Computed values

We ran rev-vdW-DF2 on RhF5 on the Si-terminated RhSi(011) surface (MnP type, axes b < a < c) with a precoverage of 7.6 F per nm² (surface cell area 1.58 nm²) (remark: the surface itself rearranges; the layer rearranges into a higher form than its reference, and a lower one may exist; an adsorbed state may be short-lived; the search may have missed a lower arrangement of the layer) and found that its net adsorbate charge (Bader partitioning of the electron density) is -1.91 e, its ΔΦ_ads is 0.58 eV and its highest-frequency harmonic mode of the adsorbate is 571 cm-1. We ran PBEsol on Be at the Σ5 symmetric tilt grain boundary on the (310) plane with [001] tilt axis in fcc Cu (0.81 nm² per solute atom) (remark: the same calculation in r2SCAN missed its lab check) and found that its E_seg at the most favorable segregation site, relative to a substitutional site in bulk Cu (negative if bound) is -0.54 eV.